crystal, system, method, remark, mean effective coordination number of Si, mean bond length of Si [Å], mean Bader charge of Si [e], mean change in the bond vectors far from the dopants [Å]
T-phase (P42/nmc) ZrO2 (101) film with 6 layers of metal ions and vacuum on both sides, "1×2 surface cell of 91 Å² with 1 Si on Zr sites in the second cation layer from the surface, unterminated, Miller indices referred to a 3.6 × 3.6 × 5.2 Å cell", r2SCAN+rVV10, not checked against measurements, 4.0, 1.676, 3.20, 0.04